Calculated properties

compound & space group & system & functional & electron work function [eV] \\
\hline
Ba5Zn4Ga & P4/mmm & (101) surface, 11.7 Å film & HISS & 2.8 \\
(100)-oriented intermetallic Ag₂Sn surface & #139 & t_film = 7.3 Å & HSE & 4.2 \\
zirconium rhenium sulfide (ZrReS₄) & - & nanosheet & rev-vdW-DF2 & 5.8 \\
(100)-oriented intermetallic Ta₈Sn surface & #139 & t_film = 19.6 Å & BEEF-vdW & 4.3 \\